First-principles data

According to RPBE//r2SCAN+rVV10, the reaction O-WF5* + iPrOH → O-WF4(OiPr)* + HF (co-reactant's ligand exchange; following O-H* + WF6 → O-WF5* + HF; the grafted W is bonded to one O of the surface) on α-cristobalite SiO2(101) at a hydroxyl coverage of 4.9 nm⁻² (one OH per silanol Si) (simulation cell of area 1.63 nm²) (remark: not checked against measurements) has a reactant Ead (negative for exothermic adsorption) of -0.36 eV, a reaction energy from separated reactants to separated products of 0.11 eV, a ΔE_rxn (separated reactants → separated products, best site found) of 0.11 eV, a reaction energy from isolated reactants to adsorbed products (before desorption) of 0.08 eV and an E_des of the gas-phase product of 0.03 eV.